Simulation summary

When Al on Zr's site next to a vacancy of O in monoclinic ZrO2 (space group P21/c) (charge 0, spin 1/2, on the O site with 3 Zr at a mean 2.09 Å, about C1 symmetry, nucleus: Zr with 6 O at 2.04 to 2.29 Å, 3.45 Å from the atom with the most spin) is calculated with PBEsol on HSE06 geometries (remark: hardly checked against measurements for such a metal; much of the isotropic part may be the PAW potential's error; the isotropic part is numerically unsure by about 3 MHz; the orbital term is left out, and may be large; the isotropic part lacks core polarization), the ⁹¹Zr Fermi contact term A_iso is -53.1 MHz.
When Ga on Hf's site next to W on Hf's site in HfZrO4 (space group Pc) (polar orthorhombic phase, Hf and Zr in alternate (001) planes, charge -2, spin 3/2, about C1 symmetry, nucleus: Zr with 7 O at 2.04 to 2.25 Å, 3.43 Å from the atom with the most spin) is calculated with PBEsol on HSE06 geometries (remark: hardly checked against measurements for such a metal; the isotropic part is numerically unsure by about 3 MHz; the isotropic part lacks core polarization), the ⁹¹Zr Fermi contact term A_iso is -6.34 MHz.
We ran r2SCAN on HSE06 geometries on the Zr_Al-Zr_Al complex in AlN (aluminum nitride) (charge -1, spin 1/2, about Cs symmetry, nucleus: Zr with 5 N at 2.10 to 2.79 Å, part of the defect, 2.79 Å from the atom with the most spin) (remark: hardly checked against measurements for such a metal; much of the isotropic part may be the PAW potential's error; the isotropic part is numerically unsure by about 3 MHz; the orbital term is left out, and may be large; the isotropic part lacks core polarization; in a test radical the isotropic part was over 25% off the all-electron value) and found that its ⁹¹Zr Fermi contact term A_iso is -25.2 MHz.
We ran DD-PBE0 on HSE06 geometries on N_O in zircon-type ZrSiO4 (charge +3, spin 1, about C1 symmetry, nucleus: Zr with 8 O at 2.02 to 2.71 Å, 3.68 Å from the atom with the most spin) (remark: this charge is never the stable one; a lower, rearranged state exists; the isotropic part is numerically unsure by about 3 MHz; the isotropic part lacks core polarization) and found that its ⁹¹Zr Fermi contact term A_iso is -0.98 MHz.